DFT results

* reaction Ru(C2H5)Cp(CO)2* → Ru(C2H5)Cp(CO)* + CO* on Ru(0001) precovered with 5.0 O per nm², 1.59 nm² surface supercell: harmonic transition-state theory on RPBE//rev-vdW-DF2 (remark: may be too fast, as any rise to the separated fragments isn't counted; the reactant is unbound in this method, so this means little) log10 of the forward rate constant in s⁻¹ (200 °C) 12.6, log10 of the forward rate constant in s⁻¹ (300 °C) 12.6, log10 of the forward rate constant in s⁻¹ (400 °C) 12.7
* WF₆ adsorbed on the clean α-Al₂O₃(11̄02) surface, associative (non-dissociative) adsorption at 0.82 nm⁻²: HSE06-D3//r2SCAN+rVV10 (remark: not checked against measurements; partly dissociated, with a bond stretched by over 18%; a bond of the surface opens) adsorption energy (negative if bound) -3.25 eV
* Si2N2O (Cmc21), vanadium (V, which isn't a vacancy) on Si's site, charge +1, atom: N with 2 Si at 1.76 Å and 1 V at 1.77 Å, 1.8 Å from the defect: PBEsol ΔSCF on r2SCAN geometries (remark: such values missed their lab check) core-level N 1s binding-energy shift (relative to the perfect crystal) 0.80 eV
* amorphous Ga-Zn oxide (Ga:Zn = 1:2), O atom (bonded to 1 Ga and 2 Zn; 3.58 Å from the defect) at interstitial H (charge +1; as a hydroxyl; nearest metals Zn at 2.4 Å, Ga at 2.4 Å, Zn at 2.5 Å, Zn at 2.7 Å and Ga at 2.9 Å): HSE06 on r2SCAN geometries (remark: such values missed their lab check; a learned potential made the glass) quadrupole coupling C_Q of ¹⁷O 5.94 MHz
* β-Si3N4(0001) with 6.0 NH2 and 6.0 NH per nm², reaction N-W(NtBu)2(NMe2)* + NH3 + NH3 → N-W(NtBu)2(NH2)* + HNMe2 + NH3 (co-reactant's ligand exchange; following N-H* + W(NtBu)2(NMe2)2 → N-W(NtBu)2(NMe2)* + HNMe2; the grafted W is bonded to one NH of the surface), 1.50 nm² cell: HSE06-D3(BJ)//r2SCAN+rVV10 calculated gap of the thin slab with its surface states (before the step) 4.07 eV, highest occupied level of the slab (before the step, relative to vacuum) -4.93 eV, lowest unoccupied level of the slab (before the step, relative to vacuum) -0.86 eV, calculated gap of the thin slab with its surface states (at the transition state) 3.83 eV, calculated gap of the thin slab with its surface states (after the step, with any gaseous product gone) 4.01 eV, highest occupied level of the slab (after the step, with any gaseous product gone, relative to vacuum) -4.90 eV
* NbN (#187), potassium diffusion by exchange with a vacancy, occupying the Nb lattice site, associated with a missing Nb atom: PBEsol on r2SCAN geometries (remark: the same calculation in r2SCAN missed its lab check; a structure wasn't relaxed in its final electronic state) activation energy of diffusion at a fixed vacancy concentration 2.36 eV
* vacancy-compensated, anion-doped Pca2₁ ZrO₂ with N on 3.12% of anion sites and 1.56% of O sites empty, (111)-oriented film under +2% in-plane biaxial strain, Zr₃₂O₆₁N₂ cell, homogeneous polarization reversal in which the polar layers become spacers and the spacers become polar: HSE06 on r2SCAN+rVV10 geometries (remark: not checked against measurements) switching barrier 34.9 meV per formula unit
* Aurivillius-phase SrBi₂Ta₂O₉ (#36), interstitial argon atom (Arᵢ): HSE06 distance from the Ar atom to its nearest neighbour, O (charge 0) 2.64 Å
* aqueous cleavage of the Si-O bond of Si(OSiH3)2(O⁻)-OSiH3 (a cluster model of SiO2 in an alkali) by F⁻, explicit solvation by 3 further H2O, 1 mol dm⁻³ etchant, by an associative mechanism: LC-ωPBE-D3(BJ)/SMD//B3LYP-D4 (remark: this method missed its lab check; the change with temperature is unreliable; a structure keeps a stray imaginary mode; continuum solvation is poor at so high a charge) log10 of the Eyring rate per bond in s⁻¹ (80 °C, 1 mol/L of etchant) -1.5
* Si-N cleavage reaction in the SiN_x wet etch by aqueous H₃PO₄ (model cluster SiF₃-NH₂), explicit solvation by 3 further H2O, 1 mol dm⁻³ etchant, by an associative mechanism: ωB97M-V/SMD//B3LYP-D4 (remark: this method missed its lab check) Gibbs energy of the first intermediate relative to the separated reactants (adduct, 25 °C) 15.1 kJ/mol
* heavily doped InSb (F-43m) with 1.56% substitution of Sb by Ge ([Ge] = 2.3×10²⁰ cm⁻³), neutral dopants in a periodic supercell, lattice constants fixed at the undoped r2SCAN+rVV10 values, without SOC: r2SCAN (remark: not checked against measurements) shift of the valence band edge on doping (aligned at the host's cores) 0.031 eV, spectral weight kept by the valence band edge 99 %, share of the valence band edge on Ge 1.5 %, shift of the conduction band edge on doping (aligned at the host's cores) 0.012 eV, spectral weight kept by the conduction band edge 100 %, share of the conduction band edge on Ge 0.8 %
* AlClI₂ adsorbate on NiAl(100), Al-terminated: detailed balance with unit sticking on optB88-vdW//rev-vdW-DF2 (remark: the same calculation in rev-vdW-DF2 missed its lab check on binding energies; some starts fell apart, so it may be short-lived) log10 of the desorption rate constant in s⁻¹ (200 °C) -15.1, log10 of the desorption rate constant in s⁻¹ (300 °C) -9.6, log10 of the desorption rate constant in s⁻¹ (400 °C) -5.7
* zircon-type HfSiO₄, substitutional cobalt on the hafnium site (CoHf), charge -2, spin 3/2, about Cs symmetry, nucleus: O with 1 Si at 1.61 Å, 1 Co at 2.15 Å and 1 Hf at 2.16 Å, 2.15 Å from the atom with the most spin, mean of 2 alike: HSE06 isotropic ¹⁷O hyperfine coupling a -12.7 MHz, axial ¹⁷O hyperfine coupling b (A∥ = a + 2b) -1.83 MHz, net spin on the atom (in its Voronoi cell) 0.025 electrons, net s spin on the atom (in its PAW sphere) 0.004 electrons, net p spin on the atom (in its PAW sphere) 0.017 electrons
* a single Ti adatom on Au(100): RPBE (remark: the same calculation in r2SCAN+rVV10 missed its lab check on barriers; the adatom is metastable, as it's lower once it enters or rearranges the surface; functionals disagree on its spin) hopping diffusion barrier in the easiest direction 1.114 eV, barrier for exchange with a surface atom 0.026 eV
* bare (001) surface of C54-TiSi₂, O atom (bonded to Si and Ti of the surface) of reacted SO2 (split into 2 × O (on Si and Ti) and S (on Si and Ti)), adsorbed at a surface density of 0.64 × 10¹⁴ per cm²: PBEsol ΔSCF on r2SCAN+rVV10 geometries (remark: its lab check passed, but had no case like this; the thin slab distorts; the surface is metastable, as it has a lower form; other products may be lower) core-level O 1s binding energy (from the Fermi level, calibrated to one measured line) 530.10 eV
* Pt₂Al₃ (#164), free-standing (011̄2) nanofilm (thickness 0.85 nm), 12-atomic-layer film with current flowing along [21̄1̄0] at 300 K: PBEsol on rescaled r2SCAN geometries (remark: not checked against measurements) ballistic conductance per width (Fermi level shifted by -0.2 eV) 5.58 G₀/nm, ballistic conductance per width (Fermi level shifted by -0.1 eV) 5.85 G₀/nm, ballistic conductance per width (Fermi level shifted by +0.1 eV) 5.61 G₀/nm, ballistic conductance per width (Fermi level shifted by +0.2 eV) 4.61 G₀/nm
* reaction Rh(C2H4)2(acac)* → Rh(C2H4)2* + acac* on Rh(111) precovered with 6.4 CH3 per nm², 1.57 nm² cell, acac: acetylacetonate: harmonic transition-state theory on RPBE//rev-vdW-DF2 (remark: the barrier may be too high, as the path starts above the reactants' lowest state; the saddle is mainly another motion than the bond's breaking; may be too fast, as any rise to the separated fragments isn't counted) log10 of the reaction probability per collision from the gas (300 °C, if the layer doesn't block it) -45.7
* free-standing (101) slab of tetragonal (P42/nmc) Hf₀.₅Zr₀.₅O₂ with 6 cation layers, indexed on a 3.6 × 3.6 × 5.2 Å cell, Hf and Zr in alternate planes, bare, doped with 1 La for Hf and 1 F for O per 45 Å² cell, dopants in the middle layers: one-shot HSE06 on r2SCAN+rVV10 orbitals and geometries (remark: not checked against measurements; the doped film is only metastable) solution energy (taking up hexagonal La2O3 and HF and giving off monoclinic HfO2 and H2O) -0.866 eV per La
* a Si dangling bond (backed by three N) with added NH2 near the interface of Si3N4 on the polar faces of GaN, 1.0 Å into the amorphous Si3N4 from interface 2, the N face, (000-1), of GaN against Si3N4: HISS (remark: one site in one model; shallow levels aren't counted; a lower structure may be missing; the carrier is trapped on other atoms nearby) stable charge with the Fermi level at the VBM of GaN 1 e, stable charge with the Fermi level at the CBM of GaN 0.00 e
* bare Al(111), C atom (in C5H5Co; bonded to H, 2 C and Co; one of 5 alike) of the adsorbed product of the step Co(C5H5)(CO)* → Co(C5H5)* + CO* (earlier: CoCp(CO)2 dissociates at its bond to CO), coverage 0.91 per nm²: r2SCAN+rVV10 (remark: the product may have lower forms) bond length C-H 1.08 Å, shortest bond length C-C 1.42 Å, longest bond length C-C 1.43 Å, bond length C-Co 2.08 Å, height above the adsorbate-free surface's top heavy atom 3.1 Å
* amorphous ternary oxide containing indium and gallium in a mole ratio of 3 to 1, O atom (bonded to 5 In at 2.23 to 2.56 Å), melt-quench model no. 5, without defects: LAK on r2SCAN geometries (remark: such values missed their lab check; a learned potential made the glass) quadrupole coupling C_Q of ¹⁷O -1.34 MHz
* elementary step CH₃C(O)₂CHC(CH₂)O* + O* → CH₃C(O)₂CC(CH₂)O* + OH* on Mo(111): RPBE//rev-vdW-DF2 activation barrier from the separately adsorbed reactants 1.64 eV
* otherwise hydrogen-covered (112̄0) face of 4H-SiC, reaction SiCl2(g) + CH3* → CH2(SiHCl2)* (insertion in a surface bond) at a surface Si atom, an adjacent carbon terminated by hydrogen, lateral cell area 1.07 nm²: r2SCAN+rVV10 zero-point correction to the activation barrier (from the adsorbed state) -0.11 eV, zero-point correction to the transition-state energy (relative to the separated reactants) -0.08 eV, zero-point correction to the adsorption energy before reaction 0.03 eV, zero-point correction to the reaction energy (from the separated reactants to the product) 0.01 eV
* dissociation of adsorbed N₂H₄ into 2 adsorbed NH₂ on Ir(111) at an acac precoverage of 3.1 nm⁻², 1.61 nm² cell, acac: acetylacetonate: harmonic transition-state theory on rev-vdW-DF2 (remark: this method missed its lab check on clean surfaces' barriers; the layer rearranges into a higher form than its reference, and a lower one may exist; the layer has a lower arrangement that the search missed; the search may have missed a lower arrangement of the layer) log10 of the forward rate constant in s⁻¹ (200 °C) 8.1, log10 of the forward rate constant in s⁻¹ (300 °C) 9.0, log10 of the forward rate constant in s⁻¹ (400 °C) 9.7